DFT results

Q: What does r²SCAN give for Tl2Ti(IO3)6 (space group R-3)?
A: The electron effective mass for density of states calculations is 8.0 m_e, the effective density of states at the conduction band edge at 300 K is 5.7e+20 per cm³, the energy separation to the next conduction band is 0.00 eV, the hole eff. mass is 3.9 m_e, the hole density-of-states effective mass is 6.8 m_e and the hole effective density of states (Nv) at 300 K is 4.4e+20 per cm³.

Task: estimate the r²SCAN result for Na₂UW₂O₁₀ (space group P1̄, no. 2).
Answer: electron effective mass for density of states calculations 20 m_e, effective density of states at the conduction band edge at 300 K 2.2e+21 per cm³, energy separation to the next conduction band 0.00 eV, hole eff. mass 3.9 m_e, hole density-of-states effective mass 3.7 m_e and hole effective density of states (Nv) at 300 K 1.8e+20 per cm³

Q: What does r²SCAN give for BaMnSi₂S₆ (space group C2/c, no. 15)?
A: The electron effective mass for density of states calculations is 3.1 m_e, the effective density of states at the conduction band edge at 300 K is 1.4e+20 per cm³, the energy difference from the first conduction band to the next with the same spin is 0.00 eV, the hole eff. mass is 3.9 m_e, the hole density-of-states effective mass is 3.5 m_e and the hole effective density of states (Nv) at 300 K is 1.6e+20 per cm³.

Q: What does r²SCAN give for CuPdSbSe₃ (space group P2₁2₁2₁, no. 19)?
A: The electron effective mass for density of states calculations is 0.85 m_e, the effective density of states at the conduction band edge at 300 K is 2e+19 per cm³, the energy separation to the next conduction band is 0.41 eV, the hole eff. mass is 0.88 m_e, the hole density-of-states effective mass is 2.5 m_e and the hole effective density of states (Nv) at 300 K is 9.6e+19 per cm³.

Q: What does r²SCAN give for Ni₂GeSe₄ (space group Pnma, no. 62)?
A: The electron effective mass for density of states calculations is 6.1 m_e, the effective density of states at the conduction band edge at 300 K is 3.8e+20 per cm³, the energy difference from the first conduction band to the next with the same spin is 0.00 eV, the hole eff. mass is 1.9 m_e, the hole density-of-states effective mass is 2.6 m_e and the hole effective density of states (Nv) at 300 K is 1e+20 per cm³.

Q: What does r²SCAN+U give for BaVMo2O8 (space group P-3m1)?
A: The electron effective mass for density of states calculations is 2.8 m_e, the effective density of states at the conduction band edge at 300 K is 1.2e+20 per cm³, the energy difference from the first conduction band to the next with the same spin is 0.00 eV, the ΔE from CBM to opposite-spin CBM is 0.10 eV, the hole eff. mass is 2.6 m_e and the hole density-of-states effective mass is 3.6 m_e.

Q: What does r²SCAN+rVV10 give for Tl2Sc2SnSe6 (space group C2/m)?
A: The electron effective mass for density of states calculations is 1.3 m_e, the effective density of states at the conduction band edge at 300 K is 3.8e+19 per cm³, the energy separation to the next conduction band is 1.46 eV, the hole eff. mass is 0.49 m_e, the hole density-of-states effective mass is 0.97 m_e and the hole effective density of states (Nv) at 300 K is 2.4e+19 per cm³.

Task: estimate the r²SCAN result for Sr₂SnSe₃F₂ (space group Pnma, no. 62).
Answer: electron effective mass for density of states calculations 0.66 m_e, effective density of states at the conduction band edge at 300 K 1.3e+19 per cm³, energy separation to the next conduction band 0.01 eV, hole eff. mass 2.0 m_e, hole density-of-states effective mass 4.2 m_e and hole effective density of states (Nv) at 300 K 2.2e+20 per cm³

Task: estimate the r²SCAN result for Cs₂Pu₂O₇ (space group C2/m, no. 12).
Answer: electron effective mass for density of states calculations 9.8 m_e, effective density of states at the conduction band edge at 300 K 7.7e+20 per cm³, energy difference from the first conduction band to the next with the same spin 0.17 eV, ΔE from CBM to opposite-spin CBM 0.60 eV, hole eff. mass 2.4 m_e and hole density-of-states effective mass 2.3 m_e

Task: estimate the r²SCAN result for CuAl2(P2O7)2 (space group P21/c).
Answer: electron effective mass for density of states calculations 18 m_e, effective density of states at the conduction band edge at 300 K 1.9e+21 per cm³, energy difference from the first conduction band to the next with the same spin 3.80 eV, hole eff. mass 9.1 m_e, hole density-of-states effective mass 6.6 m_e and hole effective density of states (Nv) at 300 K 4.3e+20 per cm³

Task: estimate the r²SCAN result for ZnSnP₂O₇ (space group P1̄, no. 2).
Answer: electron effective mass for density of states calculations 5.4 m_e, effective density of states at the conduction band edge at 300 K 3.1e+20 per cm³, energy separation to the next conduction band 0.37 eV, hole eff. mass 1.7 m_e, hole density-of-states effective mass 1.7 m_e and hole effective density of states (Nv) at 300 K 5.7e+19 per cm³

Task: estimate the r²SCAN result for NaGdMgWO₆ (space group P2₁, no. 4).
Answer: electron effective mass for density of states calculations 3.1 m_e, effective density of states at the conduction band edge at 300 K 1.4e+20 per cm³, energy difference from the first conduction band to the next with the same spin 0.06 eV, hole eff. mass 7.4 m_e, hole density-of-states effective mass 7.3 m_e and hole effective density of states (Nv) at 300 K 4.9e+20 per cm³